DFT results

Calculations on the band of the antisymmetric C-H stretch of CH3 bonded to N (mixed with the antisymmetric C-H stretch of CH3 bonded to C; the higher in wavenumber of 2 such; 2 modes per cell) at the reacting site after the step N-H* + Mo(NtBu)2(NMe2)2 → N-Mo(NtBu)2(NMe2)* + HNMe2 on β-Si3N4(0001) surface terminated with 6.0 NH2 and 6.0 NH per nm² (1.5 nm² surface cell) with rev-vdW-DF2 (remark: the product may have lower forms) yield an average interatomic distance in the bonds that stretch of 1.101 Å.
Calculations on the band of the Hf-O stretch of O bonded to Hf and Si (mixed with the motion of the slab's own bonds; one mode per cell) at the reacting site after the step O-H* + HfCl4 → O-HfCl3* + HCl on OH–Si(111) with one OH on every atop site (1.2 nm² surface cell) with rev-vdW-DF2 (remark: an idealized termination; the product may have lower forms) yield an average interatomic distance in the bonds that stretch of 1.965 Å.
Calculations on the band of the O-H stretch of OH bonded to Zr (the 2nd highest in wavenumber of 3 such; one mode per cell) at the reacting site before the step Zr-O-H* + Hf(NMe2)4 → Zr-O-Hf(NMe2)3* + HNMe2 (earlier: ZrCl4 binds at O-H and loses Cl as HCl, then H2O replaces the grafted group's Cl with OH, releasing HCl (three times)) on α-cristobalite SiO2(101) slab bearing 4.9 single silanols (≡Si-OH) per square nanometer of surface (1.6 nm² surface cell) with rev-vdW-DF2 yield an average interatomic distance in the bonds that stretch of 0.970 Å.
With r²SCAN+rVV10, we obtain for the band of the Mo-C stretch of CH3 bonded to Mo and Si (mixed with the skeletal bend at Si bonded to three C and three Mo; one mode per cell) at the reacting site after the step SiHMe3 → SiMe3* + H* on clean Mo(110) (1.1 nm² surface cell) (remark: the product may have lower forms) an average interatomic distance in the bonds that stretch of 2.627 Å, a bond-projected interatomic force constant in Cartesian coordinates of 1.4 eV/Å² and a fraction of the band's vibrational character from the assigned motion of 38 %.
With GGA-PBEsol, we obtain for the band of the antisymmetric Hf-O stretch of O bonded to three Hf (mixed with the skeletal bend at Hf bonded to seven O; antisymmetric Hf-O stretch of O bonded to two Hf; one mode per cell) at the reacting site before the step (O)2HfCl2* + H2O → (O)2HfCl(OH)* + HCl (earlier: HfCl4 binds at O-H and loses Cl as HCl, then the grafted group loses Cl as HCl to another O-H) on hydroxylated monoclinic HfO2(-111), with 2.3 terminal OH and 2.3 bridging OH per nm² (1.3 nm² cell) an average interatomic distance in the bonds that stretch of 2.048 Å.
Calculations on the band of the C-C stretch of CH bonded to two C and Ru (mixed with the bend of CH bonded to two C and Ru; C-C stretch of CH2 bonded to two C; the highest in wavenumber of 4 such; one mode per cell) at the reacting site after the step Ru(EtCp)2 → C14H17Ru* + H* (Ru(EtCp)2 dissociates at a C-H bond of an ethyl's CH3) on Ir(111) with a (2×2) O adlayer at quarter-monolayer coverage in fcc hollows (1.0 nm² surface cell) with r²SCAN+rVV10 (remark: the product may have lower forms) yield an average interatomic distance in the bonds that stretch of 1.432 Å, a bond-projected interatomic force constant in Cartesian coordinates of 26.8 eV/Å² and a fraction of the band's vibrational character from the assigned motion of 31 %.
With r²SCAN+rVV10, we obtain for the band of the antisymmetric W-F stretch of F bonded to W (the higher in wavenumber of 2 such; 2 modes per cell) at the reacting site after the step O-WF5* + H2O → O-WF4(OH)* + HF (earlier: WF6 binds at O-H and loses F as HF) on amorphous InGaZnO4 slab bearing 6.9 OH per square nanometer of surface (1.2 nm² surface cell) (remark: one small patch, and a learned potential made the glass; the product may have lower forms) an average interatomic distance in the bonds that stretch of 1.911 Å and a bond-projected interatomic force constant in Cartesian coordinates of 17.2 eV/Å².
With GGA-PBEsol, we obtain for the band of the antisymmetric Mo-O stretch of O bonded to Cu and Mo (one mode per cell) at the reacting site after the step MoO2Cl2 → MoO2Cl* + Cl* on bare Cu(111) (0.9 nm² cell) (remark: the product may have lower forms) an average interatomic distance in the bonds that stretch of 1.736 Å.
With r²SCAN+rVV10, we obtain for the band of the symmetric Ru-C stretch of CH3 bonded to three Ru (one mode per cell) at the reacting site after the step SiMe3* → SiMe2* + Me* (earlier: SiMe3(NMe2) dissociates at its bond to NMe2) on clean Ru(0001) (1.0 nm² surface cell) (remark: the product may have lower forms) an average interatomic distance in the bonds that stretch of 2.282 Å and a bond-projected interatomic force constant in Cartesian coordinates of 2.2 eV/Å².
With r²SCAN+rVV10, we obtain for the band of the Mo-O stretch of O bonded to Mo and Ti (the higher in wavenumber of 2 such; one mode per cell) at the reacting site after the step MoO2Cl2 → MoO2Cl* + Cl* on bare TiN(100) (1.2 nm² surface cell) (remark: the product may have lower forms) an average interatomic distance in the bonds that stretch of 1.793 Å and a bond-projected interatomic force constant in Cartesian coordinates of 27.4 eV/Å².